DFT results

C4H9NO2Se [P-1] was studied in LDA, where its directionally averaged hole effective mass (harmonic mean) equals 2.529 m0.
Within r²SCAN+SOC, RbTaO3 [Pm-3m] (on the lattice of KTaO3) (remark: doubtful) is found to have a directionally averaged hole effective mass (harmonic mean) of 1.414 m0.
Within r²SCAN+D3(BJ), C5H8NO3PS [P2_1/c] (at a pressure of 1.5 GPa) (remark: doubtful: two programs disagree under rVV10) is found to have a directionally averaged hole effective mass (harmonic mean) of 4.091 m0.
Within GLLB-SC, C4H5N3S [P-1] (remark: doubtful) is found to have a directionally averaged hole effective mass (harmonic mean) of 5.125 m0.